Simulation summary

Task: estimate the PBE+D3(BJ) result for BaMg2As2 [P-3m1] (on the lattice of BaMg2Sb2).
Answer: harmonic mean of the directional hole effective masses 0.205 m₀

Task: estimate the r2SCAN+rVV10 result for TlSe-type InTlTe2.
Answer: harmonic mean of the directional hole effective masses 0.321 m₀

Q: What does PBEsol give for MgZnSe2 [P3m1] (-1.5% biaxial strain in the (0001) plane, other dimensions held)?
A: The harmonic mean of the directional hole effective masses is 0.342 m₀ and the energy relative to the unstrained structure is 5.195 meV/atom.

Q: What does PBEsol give for ordered Mg0.5Zn0.5O [P-6m2, hexagonal] (under biaxial strain of -1% in the (0001) plane)?
A: The harmonic mean of the directional hole effective masses is 1.001 m₀, the GH is 50.68 GPa, the Young's modulus (Voigt–Reuss–Hill average) is 136.7 GPa, the c11 is 213.3 GPa and the c12 is 158.2 GPa.

Task: estimate the WC result for MgZnTe2 [P-4m2].
Answer: harmonic mean of the directional hole effective masses 0.278 m₀

Task: estimate the RPBE result for c-BN (under biaxial strain of +1% in the (111) plane).
Answer: harmonic mean of the directional hole effective masses 0.522 m₀

Task: estimate the PBEsol result for zinc-blende CdTe [F-43m] (at 1 GPa).
Answer: harmonic mean of the directional hole effective masses 0.144 m₀, GH 13.65 GPa, Young's modulus (Voigt–Reuss–Hill average) 37.27 GPa, c11 56.89 GPa and c12 40.72 GPa
When CdTe (F-43m) is measured, the Young's modulus is 38.1 GPa (literature aggregate value). When CdTe (F-43m) at ambient pressure is measured, the hole mass is 0.72 m_e and the shear modulus is 14.2 GPa. When CdTe (zinc blende, F-43m) at ambient pressure is measured, the C12 is 36.5 GPa. When CdTe (zincblende, F-43m) at ambient pressure is measured, the C11 is 53.51 GPa (298 K).

Q: What does BLYP give for MgCN2 [R-3m, rhombohedral] (under biaxial strain of -1.2% in the (0001) plane)?
A: The harmonic mean of the directional hole effective masses is 1.248 m₀, the energy relative to the unstrained structure is 1.720 meV/atom and the half-trace of the in-plane stress tensor (compression negative) is -2.115 GPa.

Task: estimate the r2SCAN+D4 result for Al2PSb [P3m1] (at 2 GPa).
Answer: harmonic mean of the directional hole effective masses 0.284 m₀

Task: estimate the LDA result for cubic CeO2 (under biaxial strain of +0.75% in the (001) plane) (remark: doubtful).
Answer: harmonic mean of the directional hole effective masses 1.394 m₀

Q: What does r²SCAN give for ordered Ga0.5In0.5N [R3m, rhombohedral]?
A: The harmonic mean of the directional hole effective masses is 0.202 m₀.

Q: What does LDA give for AlBN2 [R3m, rhombohedral] (under biaxial strain of -1.5% in the (0001) plane)?
A: The harmonic mean of the directional hole effective masses is 0.939 m₀, the energy relative to the unstrained structure is 7.471 meV/atom and the half-trace of the in-plane stress tensor (compression negative) is -9.975 GPa.

Q: What does PBE give for InYN2 [P-4m2, tetragonal]?
A: The harmonic mean of the directional hole effective masses is 1.023 m₀, the GH is 34.48 GPa, the Young's modulus (Voigt–Reuss–Hill average) is 93.86 GPa, the c11 is 185.8 GPa and the c12 is 60.01 GPa.

Task: estimate the PBEsol result for GaIn2N3 [P-3m1, trigonal] (with the lattice vectors of Sc2GaN3) (remark: doubtful).
Answer: harmonic mean of the directional hole effective masses 0.582 m₀

Q: What does rSCAN give for AlBNP [P3m1, trigonal]?
A: The harmonic mean of the directional hole effective masses is 0.374 m₀.

Task: estimate the GLLB-SC result for ordered Ba0.75Sr0.25F2 [Pm-3m, cubic].
Answer: harmonic mean of the directional hole effective masses 2.278 m₀

Q: What does PBEsol+D3(BJ) give for zinc-blende CdSe [F-43m, cubic]?
A: The harmonic mean of the directional hole effective masses is 0.124 m₀.
As measured, CdSe (P63mc) has a hole mass of 0.6 m_e (density-of-states).

Task: estimate the LDA result for Al2InSb3 [P3m1, trigonal].
Answer: harmonic mean of the directional hole effective masses 0.128 m₀

Q: What does r²SCAN give for 3C-GaP (under 0.5 GPa pressure)?
A: The harmonic mean of the directional hole effective masses is 0.226 m₀.
Measurements on GaP (sphalerite, F-43m) at ambient pressure find a hole mass of 0.67 m_e.

Q: What does PBEsol give for ferroelectric LiNbO3 [R3c] (at 4 GPa) (remark: doubtful)?
A: The harmonic mean of the directional hole effective masses is 1.747 m₀.

Task: estimate the PBE+D4 result for Ba2BeN2 [I4/mmm].
Answer: harmonic mean of the directional hole effective masses 0.873 m₀

Q: What does r²SCAN give for LiF [Fm-3m] (+0.5% uniaxial strain along [001]) (remark: doubtful)?
A: The harmonic mean of the directional hole effective masses is 2.327 m₀.

Task: estimate the GFN1-xTB (tight binding) result for ordered Ge0.25Si0.75 [P3m1, trigonal].
Answer: harmonic mean of the directional hole effective masses 0.320 m₀

Task: estimate the r²SCAN result for cubic diamond (C) (+1.6% (001) biaxial strain, out-of-plane dimension fixed).
Answer: harmonic mean of the directional hole effective masses 0.314 m₀, energy relative to the unstrained structure 9.906 meV/atom and half-trace of the in-plane stress tensor (compression negative) 18.50 GPa
Measurements on unstrained C (diamond, Fd-3m) find a hole mass of 1.1 m_e (300 K).